Relaxed structures from a DFT study of N on O's site near the interface of amorphous Al2O3 on amorphous InGa3Zn2O8

They can include metastable forms and reference structures, such as a clean host or a free molecule. Learned potentials proposed many of the starting structures, and made any amorphous part.

A periodic cell (Al52Ga30In10NO157Zn20, charge +3), relaxed in r2SCAN:
270
Lattice="11 0 0 0 11 0 0 0 25.3497" pbc="T T T"
Ga 8.41 3.833 0.161
O 7.865 9.392 0.244
O 0.301 9.941 0.233
In 2.569 3.954 0.367
Zn 7.491 0.353 0.628
Zn 3.649 0.755 0.671
O 6.028 7.112 0.934
Ga 9.616 9.123 0.871
Ga 5.603 5.151 0.964
O 8.935 5.409 1.124
O 3.755 5.529 1.1
In 10.921 6.187 1.149
Ga 3.222 7.318 1.081
O 5.816 3.197 1.213
O 1.418 7.764 1.223
O 9.116 2.744 1.5
Zn 0.067 2.917 1.618
O 0.462 1.012 1.715
O 3.029 2.383 1.674
Zn 1.477 9.887 1.829
O 3.336 10.188 1.751
O 9.06 10.562 2.093
O 6.408 0.505 2.219
O 0.782 4.562 2.327
O 9.865 7.81 2.297
Ga 6.083 2.219 2.71
Zn 8.348 6.441 2.693
O 3.985 7.83 2.743
Ga 5.723 7.279 2.837
O 6.005 5.423 2.879
Ga 10.335 0.442 3.075
Zn 8.865 3.583 3.147
In 7.397 10.015 3.347
Ga 2.834 2.115 3.445
O 7.306 7.953 3.377
Ga 3.891 9.97 3.463
O 0.427 9.906 3.551
Ga 10.81 8.135 3.86
O 4.663 2.624 3.969
O 7.313 2.663 4.036
O 1.113 6.869 3.974
Zn 4.79 4.748 4.136
Ga 1.251 4.97 4.06
O 8.995 5.208 4.102
O 2.939 0.48 4.18
O 9.976 1.887 4.199
O 5.535 10.018 4.289
Zn 3.014 7.229 4.537
O 1.72 3.013 4.573
O 3.057 5.247 4.774
O 8.633 10.733 4.92
O 3.157 9.068 5.024
Zn 1.672 10.313 5.036
Ga 8.251 1.536 5.196
O 5.061 7.256 5.345
O 10.133 8.119 5.564
Ga 5.264 2.223 5.69
Zn 10.908 2.811 5.662
O 0.461 4.76 5.797
Ga 5.139 9.052 5.817
In 8.265 4.875 5.947
O 5.467 4.12 5.969
O 6.639 1.208 6.309
O 8.873 2.826 6.484
In 2.438 4.037 6.504
Zn 10.819 6.462 6.487
In 8.902 9.43 6.568
O 0.792 10.529 6.692
O 3.75 2.226 6.837
N 6.285 4.867 6.881
O 6.881 9.102 6.863
Zn 4.88 6.476 7.017
O 4.616 10.294 7.153
Zn 1.998 0.881 7.293
O 1.368 7.243 7.318
O 0.974 2.555 7.392
O 9.168 5.972 7.392
Ga 0.825 8.952 7.653
Ga 6.425 10.689 7.749
O 3.53 5.244 7.895
O 8.428 0.092 8.102
O 6.371 4.082 8.112
In 7.917 2.249 8.309
O 10.063 9.002 8.387
Ga 4.353 1.766 8.544
O 4.416 7.787 8.53
O 6.079 1.296 8.837
Zn 2.543 6.972 8.829
Ga 3.877 9.649 8.771
O 3.111 0.514 8.902
O 2.037 9.213 9.002
Ga 0.216 2.7 9.098
Ga 4.809 4.617 9.087
Zn 9.196 5.313 9.149
O 9.457 3.357 9.364
O 5.739 9.87 9.63
O 0.051 0.894 9.66
Ga 9.447 10.936 9.727
O 4.212 3.066 9.818
O 1.449 3.884 9.84
O 7.964 7.061 9.941
Ga 9.586 7.977 9.865
In 6.021 7.804 9.963
O 10.505 6.427 10.101
Zn 1.725 10.909 10.197
O 5.165 5.822 10.35
O 8.183 1.136 10.519
Zn 6.317 0.443 10.716
O 2.383 6.825 10.811
Ga 2.767 3.161 10.959
O 9.692 9.503 10.968
O 3.043 9.773 11.23
In 0.78 5.364 11.288
O 2.219 1.516 11.468
In 9.125 2.599 11.716
Ga 4.056 6.261 11.784
Zn 7.799 6.337 11.894
Ga 2.213 8.375 12.014
O 5.187 1.123 12.096
O 10.905 3.57 12.074
O 3.247 4.531 12.123
O 8.137 4.492 12.103
O 5.95 7.403 12.079
Zn 3.595 0.15 12.482
O 10.184 0.986 12.814
Ga 0.968 1.341 12.858
O 0.579 8.295 12.944
Ga 9.815 9.142 12.859
O 8.428 7.898 12.959
O 3.443 7.454 13.083
O 0.648 5.633 13.335
Ga 6.118 1.892 13.453
Ga 6.671 8.402 13.521
O 1.916 10.869 13.487
O 7.967 2.131 13.593
O 5.941 3.721 13.626
Zn 4.059 4.08 13.8
Al 7.799 4.09 13.817
O 6.559 10.191 13.763
Al 0.144 4.028 13.886
O 1.344 2.69 13.985
Al 0.7 7.067 14.3
O 9.71 10.011 14.467
Ga 9.402 0.923 14.615
O 9.494 3.994 14.571
O 7.481 5.641 14.718
Al 3.745 7.506 14.915
O 4.195 5.699 15.003
O 5.774 7.63 15.02
O 3.42 9.312 15.113
O 5.495 1.408 15.16
Al 2.04 10.437 15.176
O 2.078 6.828 15.315
O 10.32 7.283 15.321
Al 6.461 10.901 15.353
O 3.277 3.424 15.516
Al 5.878 5.795 15.597
Al 8.754 6.506 15.716
Al 1.491 2.491 15.794
O 0.824 4.278 15.764
Al 2.512 5.134 15.846
O 8.064 0.393 15.926
O 10.543 1.901 15.856
O 2.324 0.943 16.022
Al 9.975 8.988 15.986
O 0.713 9.626 16.042
O 8.281 8.235 16.073
Al 4.786 2.729 16.207
Al 9.815 3.557 16.371
O 5.846 4.143 16.46
O 5.773 9.802 16.51
Al 6.634 8.227 16.732
Al 4.114 9.368 16.765
O 9.018 5.183 16.896
O 8.131 2.875 16.957
O 4.098 7.635 16.974
O 6.733 6.392 17.138
Al 7.359 4.426 17.364
Al 8.035 1.224 17.502
O 2.639 5.291 17.585
O 4.356 1.968 17.688
O 1.611 2.581 17.738
O 2.953 10.203 17.656
Al 1.201 9.62 17.779
Al 2.743 1.032 17.918
Al 2.937 6.963 18.139
O 10.268 9.126 18.09
O 10.391 3.477 18.173
O 1.484 7.954 18.232
O 6.595 0.629 18.323
Al 1.301 4.33 18.377
O 9.445 0.827 18.486
Al 0.001 1.816 18.537
O 6.936 8.551 18.455
O 0.988 0.227 18.564
O 0.223 5.72 18.599
Al 9.556 5.059 18.945
Al 7.344 6.851 18.925
Al 10.847 7.432 18.956
O 7.59 4.799 19.076
O 9.091 6.868 19.054
Al 5.198 1.575 19.224
Al 9.552 10.255 19.344
Al 6.471 10.079 19.376
O 3.458 0.943 19.686
O 4.826 9.357 19.656
O 3.566 6.804 19.758
O 6.027 2.934 20.131
O 2.042 4.235 20.058
O 6.068 6.468 20.099
O 0.59 1.914 20.234
O 8.053 10.085 20.223
Al 1.119 0.162 20.461
Al 6.241 4.723 20.525
O 5.793 0.475 20.621
O 2.223 9.732 20.597
O 9.874 4.702 20.667
O 0.274 7.501 20.675
Al 5.009 7.846 20.653
Al 3.895 10.485 20.684
Al 3.057 5.514 20.824
O 10.561 10.344 20.753
Al 1.455 3.02 21.232
O 4.493 4.668 21.445
Al 6.655 1.828 21.466
Al 0.156 5.816 21.52
Al 1.832 8.144 21.527
O 6.333 8.601 21.663
O 8.341 2.342 21.926
O 1.902 6.258 21.914
O 3.702 8.142 21.923
Al 7.713 9.576 21.89
O 7.281 4.891 22.028
Al 8.952 4.187 22.11
O 2.827 2.441 22.245
O 1.138 0.416 22.264
O 0.573 4.002 22.354
O 4.04 10.901 22.504
Al 10.743 10.194 22.564
Al 4.249 3.402 22.661
O 9.217 9.074 22.698
O 5.73 2.461 22.84
O 9.932 6.015 22.788
O 7.217 0.094 22.864
Al 2.615 0.82 23.036
O 0.925 8.841 23.024
Al 8.56 1.375 23.423
Al 6.686 5.763 23.458
Al 9.372 7.48 23.492
Al 4.286 7.917 23.544
Al 5.498 10.773 23.546
O 5.141 6.436 23.684
O 10.065 0.508 23.844
O 9.371 3.731 23.882
Al 0.128 4.012 24.012
O 7.716 7.111 23.996
O 5.462 9.128 24.233
O 4.151 3.495 24.425
O 2.209 0.579 24.7
Al 5.81 2.611 24.745
O 2.947 8.034 24.702
O 7.621 1.955 24.827
O 6.735 4.535 24.803
Al 1.124 8.431 24.766
O 5.255 0.862 24.924
O 0.635 2.645 25.032
O 1.007 5.206 24.968
O 10.343 7.735 24.965
Al 6.723 8.162 25.037
Al 0.481 0.799 25.161

A periodic cell (Al52Ga30In10NO157Zn20, charge +4, net moment 1 μB), relaxed in r2SCAN:
270
Lattice="11 0 0 0 11 0 0 0 25.3497" pbc="T T T"
Ga 8.455 3.792 0.148
O 7.905 9.338 0.289
O 0.311 9.926 0.275
In 2.578 3.943 0.415
Zn 7.59 0.312 0.707
Zn 3.652 0.749 0.686
Ga 9.641 9.093 0.93
Ga 5.642 5.109 1.057
O 8.998 5.371 1.101
O 6.131 7.005 1.079
Ga 3.274 7.277 1.06
O 5.797 3.129 1.247
O 3.778 5.503 1.158
In 10.975 6.161 1.184
O 1.477 7.761 1.258
O 9.171 2.692 1.457
Zn 0.106 2.883 1.636
O 2.989 2.339 1.696
O 0.471 0.979 1.775
Zn 1.44 9.826 1.89
O 3.239 10.362 1.956
O 6.385 0.358 2.22
O 9.072 10.524 2.159
O 0.866 4.522 2.312
O 9.917 7.781 2.335
Zn 8.367 6.433 2.631
Ga 6.104 2.092 2.708
O 4.044 7.889 2.697
O 5.934 5.29 2.986
Ga 10.343 0.406 3.148
Zn 8.897 3.529 3.111
Ga 5.722 7.133 3.137
Ga 2.84 1.987 3.446
O 7.346 7.908 3.419
In 7.383 9.954 3.426
Ga 3.934 9.784 3.496
O 0.456 9.865 3.649
O 7.396 2.587 3.909
O 1.108 6.768 3.948
Ga 10.805 8.071 3.938
O 4.687 2.345 3.965
O 9.084 5.179 4.018
Zn 4.758 4.312 4.09
Ga 1.259 4.868 4.085
O 9.979 1.836 4.267
Zn 2.956 7.163 4.335
O 3.115 0.462 4.5
O 1.74 2.96 4.536
O 5.491 10.063 4.464
O 3.169 5.193 4.846
O 8.616 10.687 4.982
O 5.164 7.274 5.073
O 3.131 8.941 5.056
Ga 8.141 1.522 5.227
Zn 1.705 10.258 5.151
Ga 4.716 1.046 5.517
O 10.123 7.985 5.623
Zn 10.855 2.749 5.721
O 0.475 4.685 5.814
O 5.781 3.989 5.923
In 8.471 4.876 5.91
Ga 5.023 8.921 5.977
O 6.518 1.072 6.136
N 6.319 5.054 6.298
O 8.777 2.802 6.518
In 2.447 3.862 6.52
Zn 4.475 6.236 6.464
Zn 10.876 6.367 6.649
In 8.987 9.425 6.622
O 3.846 2.279 6.712
O 0.628 10.332 6.697
O 4.601 10.551 6.953
O 6.877 9.036 7.089
O 0.907 2.54 7.436
O 1.456 7.096 7.443
O 9.208 5.885 7.473
Ga 6.506 10.842 7.612
Zn 1.429 0.701 7.719
O 4.383 8.013 7.731
Ga 0.85 8.783 7.732
O 3.726 5.109 7.784
O 8.461 0.11 8.091
Ga 4.324 1.904 8.427
O 10.086 8.86 8.385
In 7.875 2.413 8.46
Ga 3.818 9.863 8.591
O 6.046 1.331 8.75
Zn 2.828 6.83 8.824
O 3.056 0.663 8.86
O 6.932 4.286 8.891
O 2.093 9.319 8.949
In 6.098 7.933 9.018
Ga 5.166 4.718 9.067
Ga 0.237 2.812 9.186
Zn 8.713 5.277 9.237
O 9.513 3.342 9.481
O 5.517 9.893 9.501
O 0.115 0.887 9.569
O 4.313 3.209 9.716
Ga 9.428 0.007 9.754
O 1.519 3.986 9.814
O 7.796 7.216 9.846
O 4.838 6.338 9.899
Ga 9.505 7.959 9.881
Zn 1.795 0.003 10.317
O 10.147 6.322 10.283
O 8.128 1.158 10.511
Zn 6.214 0.46 10.617
O 2.282 6.896 10.755
Ga 2.9 3.306 10.898
O 9.668 9.534 10.923
In 0.718 5.438 11.226
O 2.97 9.844 11.299
O 2.281 1.679 11.461
In 9.103 2.665 11.696
Ga 4.219 6.434 11.741
Zn 7.695 6.347 11.773
O 10.926 3.596 12.045
O 3.484 4.661 12.022
Ga 2.164 8.382 11.971
O 5.196 1.123 12.086
O 8.11 4.518 12.106
O 5.921 7.082 12.239
Zn 3.599 0.183 12.552
O 10.198 1.064 12.762
Ga 0.978 1.476 12.809
Ga 9.761 9.133 12.795
O 8.376 7.901 12.877
O 0.535 8.323 12.924
O 3.409 7.525 13.06
O 0.71 5.646 13.305
Ga 6.121 1.915 13.438
Ga 6.617 8.313 13.495
O 1.882 10.992 13.494
O 7.974 2.151 13.597
O 5.944 3.73 13.675
Al 0.132 4.073 13.844
Al 7.784 4.132 13.82
Zn 4.067 4.173 13.773
O 6.494 10.109 13.757
O 1.341 2.77 13.999
Al 0.7 7.086 14.255
O 9.67 10.049 14.377
Ga 9.386 0.973 14.562
O 9.496 4.055 14.562
O 7.466 5.647 14.771
Al 3.709 7.534 14.889
O 4.168 5.732 15.025
O 5.487 1.401 15.136
O 5.758 7.641 15.072
O 3.363 9.346 15.105
Al 1.979 10.476 15.157
O 2.047 6.853 15.317
O 10.298 7.303 15.254
Al 6.447 10.883 15.318
O 3.267 3.453 15.508
Al 5.853 5.814 15.626
Al 8.757 6.509 15.711
O 10.529 1.923 15.837
Al 1.477 2.512 15.794
O 0.79 4.299 15.828
Al 2.491 5.154 15.846
Al 9.932 9.016 15.847
O 8.054 0.394 15.901
O 2.297 0.955 16.039
O 8.283 8.245 16.081
O 0.64 9.665 16.05
Al 4.78 2.74 16.177
Al 9.848 3.598 16.36
O 5.832 4.155 16.489
O 5.754 9.831 16.529
Al 6.618 8.245 16.727
Al 4.083 9.4 16.737
O 8.156 2.899 16.95
O 9.049 5.221 16.929
O 4.076 7.67 16.968
O 6.731 6.402 17.174
Al 7.368 4.443 17.357
Al 8.047 1.235 17.473
O 2.592 5.319 17.594
O 4.354 1.962 17.661
O 2.922 10.194 17.674
O 1.597 2.573 17.756
Al 1.154 9.624 17.787
Al 2.733 1.031 17.912
Al 2.935 6.989 18.121
O 10.401 3.499 18.205
O 1.458 7.944 18.243
O 10.278 9.118 18.205
O 6.617 0.655 18.346
Al 1.29 4.317 18.384
O 9.435 0.831 18.509
O 6.952 8.568 18.455
O 0.977 0.224 18.603
Al 10.998 1.818 18.562
O 0.237 5.706 18.831
Al 7.341 6.863 18.924
Al 10.817 7.446 18.927
Al 9.531 5.026 19.014
O 7.595 4.781 19.089
O 9.094 6.853 19.135
Al 5.194 1.597 19.198
Al 6.481 10.093 19.358
Al 9.534 10.267 19.392
O 3.461 0.964 19.68
O 3.613 6.807 19.72
O 4.858 9.353 19.713
O 2.101 4.17 20.037
O 6.094 6.47 20.125
O 5.997 2.945 20.152
O 0.574 1.91 20.274
O 8.029 10.062 20.277
Al 1.121 0.157 20.486
Al 6.237 4.728 20.537
O 5.758 0.481 20.626
O 2.273 9.756 20.642
Al 3.073 5.495 20.725
O 0.26 7.564 20.726
Al 5.019 7.833 20.679
Al 3.954 10.541 20.695
O 9.8 4.609 20.755
O 10.572 10.304 20.793
Al 1.52 2.984 21.237
Al 6.59 1.82 21.478
O 4.46 4.689 21.48
Al 0.088 5.676 21.557
Al 1.902 8.244 21.602
O 1.794 6.338 21.669
O 6.299 8.537 21.778
O 8.293 2.233 21.948
Al 7.693 9.508 21.937
O 3.704 8.042 21.973
Al 8.836 4.004 22.117
O 7.249 4.84 22.065
O 1.142 0.41 22.292
O 2.867 2.392 22.262
O 0.705 4.045 22.362
O 4.059 10.842 22.546
Al 10.741 10.19 22.609
Al 4.246 3.407 22.7
O 9.227 9.035 22.721
O 7.191 0.004 22.922
O 5.728 2.465 22.872
O 10.027 6.053 22.865
Al 2.633 0.78 23.07
O 0.954 8.852 23.064
Al 8.507 1.249 23.451
Al 6.703 5.717 23.525
Al 9.384 7.466 23.567
Al 4.349 7.874 23.581
Al 5.498 10.695 23.625
O 9.394 3.705 23.84
O 5.154 6.375 23.778
O 10.054 0.46 23.872
Al 0.15 4.01 24.008
O 7.732 7.064 24.06
O 5.478 9.065 24.354
O 4.143 3.478 24.461
O 2.21 0.529 24.729
O 2.968 8.006 24.703
Al 5.809 2.58 24.783
O 6.763 4.468 24.848
Al 1.144 8.426 24.807
O 5.229 0.84 24.941
O 7.623 1.889 24.853
O 0.638 2.622 25.028
O 1.041 5.194 24.973
O 10.382 7.725 25.019
Al 0.489 0.78 25.203
Al 6.749 8.084 25.16

A periodic cell (Al52Ga30In10NO157Zn20, charge +4, net moment 1 μB), relaxed in r2SCAN:
270
Lattice="11 0 0 0 11 0 0 0 25.3497" pbc="T T T"
Ga 8.43 3.81 0.133
O 7.87 9.363 0.276
O 0.364 9.897 0.309
In 2.562 3.86 0.374
Zn 7.548 0.343 0.708
Zn 3.659 0.642 0.724
O 5.619 7.133 0.736
Ga 9.633 9.105 0.901
Ga 5.676 5.212 0.964
O 9.005 5.383 1.061
Ga 3.52 7.298 1.081
O 5.84 3.196 1.208
In 0.008 6.182 1.183
O 1.583 7.69 1.254
O 3.752 5.344 1.358
O 9.087 2.708 1.485
Zn 0.029 2.89 1.616
O 0.468 1.012 1.744
O 3.053 2.307 1.707
O 3.389 10.066 1.807
Zn 1.533 9.66 1.915
O 9.048 10.539 2.13
O 6.339 0.424 2.242
O 0.793 4.507 2.323
O 9.891 7.782 2.284
Zn 8.338 6.373 2.608
Ga 6.056 2.165 2.674
O 6.02 5.437 2.875
O 4.006 7.731 2.887
Ga 10.373 0.381 3.085
Zn 8.83 3.549 3.125
O 7.306 7.911 3.132
Zn 4.27 4.616 3.249
In 7.335 9.95 3.379
Ga 2.822 1.997 3.48
Ga 5.692 7.194 3.5
Ga 3.944 9.86 3.537
O 0.438 9.837 3.598
O 4.632 2.685 3.878
Ga 10.672 8.121 3.919
O 7.297 2.586 3.997
O 0.926 6.776 4.001
Ga 1.152 4.88 4.079
O 8.993 5.173 4.062
O 2.955 0.362 4.198
O 9.967 1.803 4.224
Zn 2.749 7.224 4.381
O 5.532 9.729 4.426
O 1.7 2.969 4.555
O 3.099 5.252 4.696
O 8.55 10.644 4.957
O 3.105 8.928 5.149
Zn 1.683 10.301 5.134
Ga 8.261 1.472 5.18
O 5.384 7.205 5.36
Ga 5.493 2.607 5.563
O 9.954 8.044 5.588
Zn 10.796 2.78 5.727
O 0.428 4.699 5.82
In 8.037 4.795 5.822
O 6.046 4.331 5.904
Zn 4.667 5.674 6.133
Ga 4.867 8.892 6.08
O 6.618 1.259 6.168
O 8.842 2.813 6.465
In 2.338 3.895 6.491
Zn 10.667 6.382 6.47
In 8.843 9.428 6.641
O 0.52 10.421 6.617
O 4.023 2.626 6.75
O 4.566 10.549 7.03
O 6.827 9.102 7.198
O 8.971 5.859 7.283
O 0.94 2.507 7.418
O 1.141 7.186 7.432
Ga 6.347 10.921 7.514
O 3.432 5.35 7.632
Zn 1.501 0.653 7.68
Ga 0.685 8.899 7.679
O 4.264 8.105 7.923
O 8.491 0.145 8.039
Ga 4.366 1.976 8.421
In 8.089 2.211 8.388
N 6.348 4.953 8.428
O 9.969 9.017 8.48
O 6.099 1.427 8.738
Zn 2.615 7.15 8.719
Ga 3.82 9.918 8.658
O 1.991 9.49 8.827
O 3.074 0.782 8.866
O 7.214 4.286 9.022
Zn 9.184 5.241 9.043
Ga 4.489 4.992 9.076
In 6.046 7.998 9.078
Ga 0.339 2.752 9.191
O 9.612 3.327 9.4
O 0.139 0.869 9.565
O 5.496 9.958 9.624
O 4.28 3.309 9.723
Ga 9.498 10.899 9.688
O 1.558 3.976 9.836
O 7.748 7.288 9.907
Ga 9.444 7.996 9.954
O 4.68 6.486 10.069
Zn 1.788 0.015 10.307
O 10.134 6.347 10.274
O 8.226 1.133 10.463
Zn 6.29 0.474 10.604
O 2.014 7.008 10.63
Ga 2.896 3.284 10.972
O 9.717 9.538 10.997
In 0.724 5.455 11.235
O 2.967 9.817 11.229
O 2.299 1.653 11.484
In 9.15 2.617 11.711
Zn 7.787 6.311 11.74
Ga 4.363 6.41 11.905
Ga 2.147 8.356 11.92
O 10.946 3.609 12.033
O 5.234 1.124 12.07
O 8.15 4.472 12.098
O 3.466 4.684 12.059
O 6.042 6.987 12.368
Zn 3.661 0.121 12.494
O 10.245 1.046 12.804
Ga 1.029 1.422 12.857
O 8.47 7.864 12.909
Ga 9.82 9.139 12.863
O 3.423 7.536 13.03
O 0.581 8.346 12.984
O 0.696 5.66 13.319
Ga 6.15 1.899 13.435
O 1.964 10.954 13.489
O 8.003 2.126 13.593
Ga 6.733 8.283 13.553
O 5.971 3.717 13.66
Al 0.153 4.069 13.84
Zn 4.093 4.132 13.788
Al 7.814 4.118 13.814
O 6.555 10.082 13.766
O 1.367 2.767 13.996
Al 0.721 7.093 14.287
O 9.709 10.042 14.45
Ga 9.416 0.956 14.596
O 9.523 4.03 14.564
O 7.503 5.632 14.774
Al 3.747 7.538 14.888
O 4.205 5.731 14.997
O 5.513 1.386 15.13
O 5.791 7.634 15.092
O 3.428 9.34 15.111
Al 2.043 10.462 15.161
O 2.092 6.85 15.313
O 10.346 7.298 15.325
Al 6.48 10.869 15.321
O 3.299 3.448 15.509
Al 5.886 5.808 15.619
Al 8.789 6.506 15.719
Al 1.502 2.511 15.796
O 0.828 4.297 15.827
Al 2.528 5.152 15.841
O 8.073 0.4 15.913
O 10.564 1.919 15.854
Al 9.977 9.01 15.944
O 2.331 0.958 16.028
O 0.712 9.652 16.047
O 8.3 8.235 16.078
Al 4.814 2.727 16.174
Al 9.863 3.587 16.363
O 5.856 4.149 16.476
O 5.795 9.822 16.539
Al 6.646 8.231 16.741
Al 4.129 9.392 16.756
O 9.07 5.211 16.93
O 8.173 2.896 16.951
O 4.101 7.662 16.976
O 6.756 6.387 17.177
Al 7.387 4.444 17.353
Al 8.057 1.236 17.483
O 2.626 5.314 17.588
O 4.386 1.962 17.659
O 2.96 10.208 17.665
O 1.625 2.571 17.75
Al 1.211 9.633 17.776
Al 2.768 1.042 17.907
Al 2.949 6.986 18.116
O 10.274 9.117 18.121
O 10.426 3.494 18.197
O 6.634 0.642 18.345
O 1.481 7.959 18.253
Al 1.296 4.321 18.352
O 9.459 0.832 18.494
Al 0.02 1.815 18.544
O 6.973 8.552 18.468
O 0.991 0.22 18.593
O 0.244 5.719 18.742
Al 7.358 6.848 18.934
Al 10.835 7.443 18.903
Al 9.555 5.032 18.99
O 7.623 4.779 19.083
O 9.113 6.862 19.134
Al 5.224 1.582 19.196
Al 6.495 10.078 19.37
Al 9.56 10.265 19.359
O 3.482 0.97 19.672
O 3.612 6.809 19.718
O 4.851 9.354 19.667
O 2.061 4.191 20.027
O 6.052 2.916 20.136
O 6.086 6.444 20.101
O 0.576 1.905 20.266
O 8.066 10.092 20.253
Al 1.12 0.158 20.479
Al 6.247 4.704 20.512
O 5.777 0.459 20.623
Al 5.031 7.831 20.643
O 2.266 9.766 20.616
O 9.842 4.626 20.731
Al 3.079 5.485 20.706
O 0.278 7.532 20.711
Al 3.952 10.531 20.674
O 10.59 10.269 20.773
Al 1.498 3.001 21.228
O 4.463 4.625 21.391
Al 6.631 1.795 21.474
Al 0.097 5.702 21.569
Al 1.915 8.254 21.585
O 1.822 6.338 21.687
O 6.358 8.546 21.664
O 8.33 2.244 21.941
O 3.715 8.117 21.924
Al 7.721 9.533 21.907
O 7.279 4.836 22.028
Al 8.871 4.021 22.097
O 1.131 0.408 22.289
O 2.842 2.417 22.263
O 0.687 4.054 22.366
O 4.046 10.892 22.509
Al 10.756 10.174 22.608
Al 4.254 3.407 22.664
O 9.234 9.042 22.723
O 9.986 6.056 22.849
O 7.207 0.042 22.884
O 5.73 2.451 22.852
Al 2.621 0.799 23.058
O 0.981 8.842 23.066
Al 6.709 5.755 23.443
Al 8.539 1.273 23.452
O 5.119 6.328 23.484
Al 4.344 7.855 23.523
Al 9.37 7.473 23.576
Al 5.489 10.758 23.567
O 9.396 3.696 23.841
O 10.065 0.444 23.895
Al 0.148 4 24.014
O 7.698 7.103 24.07
O 5.47 9.107 24.203
O 4.159 3.51 24.43
O 2.234 0.545 24.726
O 3.011 7.925 24.688
O 7.616 1.917 24.835
Al 5.796 2.587 24.762
O 6.766 4.547 24.809
Al 1.205 8.383 24.814
O 5.231 0.848 24.938
O 0.643 2.612 25.029
O 1.05 5.172 24.977
O 10.401 7.728 25.006
Al 6.681 8.171 25.097
Al 0.516 0.749 25.222
